Calculated properties

Task: estimate the HSE06 result for the (11-20) surface of Co3Ag (P-6m2) (3.9 Å film).
Answer: work function Φ 4.10 eV

Q: What does N12 give for a hexagonal tantalum heminitride(11-20) slab (P-31m, no. 162) (5.3 Å thick film)?
A: The work function Φ is 3.56 eV.

Task: estimate the r²SCAN result for a film, in (010) orientation, of PtIr₂ (~12 Å thick, outermost Ir replaced by Cu).
Answer: work function Φ 5.03 eV

Q: What does LDA give for a sheet of HfTaTi2Se8 (C2/m) (2 layers)?
A: The work function Φ is 5.44 eV.

Q: What does r²SCAN give for a Ti₅CN₄(110) slab (I4/mmm, no. 139) (6.3 Å thick film)?
A: The work function Φ is 2.98 eV.

Task: estimate the HSE06 result for a film, in (110) orientation, of TiZrMg₂ (~8 Å thick, outermost Mg replaced by Ag) (remark: doubtful: the cells may be in different spin or electronic states, so their differences needn't come from the stated change).
Answer: work function Φ 3.41 eV

Q: What does PBEsol give for a film, in (100) orientation, of V₅TaC₄ (around 12 Å in thickness, indices relative to the ordered structure's axes)?
A: The work function Φ is 4.45 eV.

Task: estimate the HSE06 result for a ZnCu₅Au₄(010) slab (C2/m, no. 12) (7.7 Å thick film).
Answer: work function Φ 4.56 eV

Task: estimate the r²SCAN result for a Pt₅Ti₃(110) slab (P4/mmm, no. 123) (11.7 Å thick film).
Answer: work function Φ 4.59 eV

Q: What does r²SCAN give for the (110) surface of half-Heusler ScNiBi (F-43m) (6.5 Å film)?
A: The work function Φ is 3.87 eV.

Task: estimate the HSE06 result for a film, in (100) orientation, of La₃B₂N₄ (with a thickness of about 7 Å).
Answer: work function Φ 2.82 eV

Q: What does r²SCAN give for a CoRuMnV(110) slab (F-43m, no. 216) (8.2 Å thick film) (remark: doubtful)?
A: The work function Φ is 4.70 eV.

Q: What does r²SCAN give for the (11-20) surface of Hf2ZrC2N (P-3m1) (9.8 Å film)?
A: The work function Φ is 3.26 eV.

Task: estimate the r²SCAN result for an AlCu₂Ti(10-10) slab (P6₃/mmc, no. 194) (10.6 Å thick film).
Answer: work function Φ 3.88 eV

Task: estimate the HSE12s result for the (10-10) surface of Hf2CuZn6 (P-3m1) (9.2 Å film).
Answer: work function Φ 3.90 eV

Q: What does PBEsol give for an Y₂TeS(11-20) slab (P6₃/mmc, no. 194) (10.0 Å thick film)?
A: The work function Φ is 2.98 eV.

Q: What does rMS-RPBEl give for a (100) film of TaVMo (about 8 Å thick (on the ordered crystal's own axes), with Ti for the outermost V)?
A: The work function Φ is 3.58 eV.

Task: estimate the HSE06 result for a film, in (001) orientation, of gadolinium monophosphide (GdP) (~8 Å thick, outermost Gd replaced by Zr) (remark: doubtful: this k-mesh is coarse for a metal).
Answer: work function Φ 3.76 eV

Task: estimate the r²SCAN result for the (100) surface of CaPd4Bi2 (P42/mnm) (4.0 Å film).
Answer: work function Φ 4.36 eV

Task: estimate the r²SCAN+SOC result for a face-centered cubic platinum(311) slab (4.7 Å thick film).
Answer: work function Φ 5.79 eV
As measured, Pt (fcc, Fm-3m) has a work function of 5.65 eV (298 K).

Task: estimate the PBEsol result for a film, in (001) orientation, of Ni₃GeSi₂ (t_film ≈ 8 Å, surface ∥ parent {101}_tet, Pt replacing the outermost Ni).
Answer: work function Φ 5.05 eV

Task: estimate the PBEsol result for a film, in (100) orientation, of ZnHfMg (with a thickness of about 8 Å).
Answer: work function Φ 3.59 eV

Q: What does PBEsol give for an Ag₂Pd₃Pt(001) slab (P2₁/m, no. 11) (8.4 Å thick film)?
A: The work function Φ is 4.90 eV.

Task: estimate the PBEsol result for a (100) film of Sc2Pt5Zn (about 8 Å thick (on the ordered crystal's own axes), with Pd for the outermost Pt).
Answer: work function Φ 3.98 eV

Q: What does HSE06 give for the neutral point defect V_S (site 1 of 3) in a sheet of WTaS₃Se (simulation box of 36 atoms)?
A: The work function Φ is 5.78 eV.

Q: What does vdW-DF3-opt1 give for the (101) surface of YHf2Rh3 (P4/mmm) (9.2 Å film)?
A: The work function Φ is 3.87 eV.

Task: estimate the r²SCAN result for a MoNb₅Ti₂(100) slab (I4/mmm, no. 139) (4.6 Å thick film).
Answer: work function Φ 4.36 eV

Q: What does PBEsol give for an AgCaGe₂(010) slab (P2₁/m, no. 11) (6.4 Å thick film)?
A: The work function Φ is 3.69 eV.

Q: What does LDA give for an AlCrTiC(11-20) slab (P-6m2, no. 187) (5.8 Å thick film)?
A: The work function Φ is 3.59 eV.

Q: What does PBEsol give for an AlIr₂Mg₂(010) slab (Immm, no. 71) (8.3 Å thick film)?
A: The work function Φ is 4.05 eV.

Task: estimate the r²SCAN result for a CoRu₃(10-10) slab (P6₃/mmc, no. 194) (13.7 Å thick film) (remark: doubtful).
Answer: work function Φ 4.83 eV

Q: What does r²SCAN+D3(BJ) give for an ultrathin sheet of SnZrSe₄ (Pmn2₁, no. 31) (3 layers thick)?
A: The work function Φ is 6.14 eV.